Simulation summary

Zr3Bi2Te in P63/mmc, no. 194 / r2SCAN+rVV10 / average volume per atom: 26.1 Å³ per atom
Ca6Sn2O in Fm-3m, no. 225 / r2SCAN / net spin moment: 0.00 μ_B/atom
RbBa2As5 in Cmc21 / r2SCAN+rVV10 / bulk modulus: 34 GPa
Ti3Ta2MoB4 in Amm2, no. 38 / r2SCAN / net spin moment: 0.00 μ_B/atom
Ca2AlNbO6 in Fm-3m / DD-r2SCANH with spin-orbit coupling / Eg^dir − Eg (DD-r2SCANH): 0.00 eV
Mn4Co5Ga in R-3m, no. 166 / r2SCAN (remark: the magnetic order is undecided) / net spin moment: 0.00 μ_B/atom
Fe5Co4Ge in R-3m / r2SCAN / theoretical density: 8.54 g/cm^3 / ΔE vs. competing phases: 8 meV per atom / E_coh per atom: 4.78 eV per atom / total DOS at the Fermi energy: 0.23 per eV per atom
InAsS(100) surface in P21/m, no. 11 / r2SCAN+rVV10 / ionisation energy: 5.47 eV